* Fm-3m CsF(110) on I-42d ZnSnAs2(110), fit 2: r2SCAN+rVV10 work of separation 0.626 J/m², minimum interfacial distance 2.06 angstrom, interfacial dipole -2.71 eV
* Al(111)/trigonal SiO₂(011̄1) interface: r2SCAN+rVV10 (remark: this method failed a lab check: work of separation) work of separation 1.04 J/m²
* Na(110) coating on V-terminated 211 MAX-type V₂AlC(0001): r2SCAN+rVV10 work of separation 1.47 J/m², work of adhesion (capped at twice the metal surface energy) 0.526 J/m², wetting angle θ 0 degrees, equilibrium interfacial distance d0 2.79 angstrom
* Ga₂Se₃(010)/La₂TiO₅(001) interface: r2SCAN+rVV10 work of separation 1.13 J/m², minimum interfacial distance 1.81 angstrom, interfacial dipole 1.51 eV
* I-42d AgGaS2(110) on Fd-3m Si(110): r2SCAN+rVV10 work of separation 1.65 J/m², minimum interfacial distance 2.17 angstrom, interfacial dipole -0.191 eV
* CaF₂(111)/Bi₂Ti₄O₁₁(201) interface: r2SCAN+rVV10 work of separation 0.861 J/m², minimum interfacial distance 1.93 angstrom, interfacial dipole -0.831 eV
* Zn(0001) coating on Hf-terminated orthorhombic perovskite-type SrHfO₃(010): r2SCAN+rVV10 (remark: this method failed a lab check: a work of adhesion's change between two substrates) work of separation 0.810 J/m², work of adhesion (capped at twice the metal surface energy) 0.811 J/m², wetting angle θ 66.1 degrees
* CrO₂(100)/BaAg₅(101̄0) interface: r2SCAN+rVV10 work of separation 2.90 J/m², minimum interfacial distance 2.32 angstrom, work function of CrO₂ minus that of BaAg₅ 3.75 eV
* P42/mnm RuO2(110) on Fm-3m VN(100), fit 2: r2SCAN+rVV10 work of separation 1.83 J/m², minimum interfacial distance 1.78 angstrom, work function of RuO₂ minus that of VN 1.75 eV
* PbF₂(110)/PbZrO₃(100) interface: r2SCAN+rVV10 work of separation 0.814 J/m², minimum interfacial distance 2.14 angstrom, interfacial dipole -0.0799 eV
* Y₂Si₂O₇(110)/PtF₄(100) interface: r2SCAN+rVV10 work of separation 1.25 J/m², minimum interfacial distance 2.05 angstrom, interfacial dipole -3.77 eV
* CuS₂(100)/rhombohedral Al₂O₃(0001) interface: r2SCAN+rVV10 (remark: this method failed a lab check: work of separation) work of separation 0.593 J/m²